| Crystal | Space group | System | Theory | Remark | Result |
|---|---|---|---|---|---|
| Na<sub>2</sub>GeTeO<sub>6</sub> | No. 148 | at the lattice parameters of Na<sub>2</sub>TiTeO<sub>6</sub> | HSE06 | - | lowest optical-branch frequency at the BZ center (negative for an imaginary mode) 84.29 cm⁻¹ |
| β-strontium bromide | - | - | PBEsol | without LO-TO splitting | highest Γ-point phonon frequency 113 cm⁻¹ |
| CaMn<sub>2</sub>NAs | No. 63 | - | mBEEF | not the ground state | total magnetic moment per atom 0.74 μB/atom |
| BeZn<sub>3</sub>Te<sub>3</sub>S | No. 8 | - | vdW-DF3-opt2 | doubtful: it includes the strain energy of another functional's geometry | formation energy -0.54 eV atom⁻¹ |
| Ac<sub>4</sub>Se<sub>3</sub>SBr<sub>4</sub> | No. 121 | - | r2SCAN | - | volume per atom 33.9 A^3/atom |
| Fe<sub>3</sub>Pt<sub>3</sub>Sb<sub>2</sub>As | No. 174 | - | optB88-vdW | - | total magnetic moment per atom 0.87 μB/atom |
| HfTaCu | No. 107 | - | PBEsol+SOC | - | density of states N(E) averaged over approximately E<sub>F</sub> ± 0.2 eV 1.119 states/eV per atom; Fermi-surface average of v<sub>F</sub> 3.052 10⁵ m/s |
| La<sub>2</sub>ScAlO<sub>6</sub> | No. 148 | - | PET-OMat-S (machine-learned potential) | - | bulk modulus 166 GPa |
| Mg<sub>6</sub>CuGa<sub>2</sub> | No. 189 | - | r2SCAN | - | density 3.413 g/cm³; mean nearest-neighbour distance 2.791 Å; average distance from the Cu site to its 11 nearest neighbors 2.835 Å |
| Ag<sub>2</sub>Cu<sub>2</sub>TiTe<sub>4</sub> | No. 121 | (001) plane strained biaxially by +0.75% | PET-MAD-S 1.6 (machine-learned potential) | - | volume per atom 26.9 A^3/atom |
| LiSrCuF<sub>6</sub> | No. 149 | - | HSE06 | - | volume per atom 13.3 A^3/atom |
| HgZn<sub>4</sub>Se<sub>4</sub>Te | No. 44 | - | PET-OMAD-S+D3(BJ) (machine-learned potential) | - | volume per atom 23.8 A^3/atom |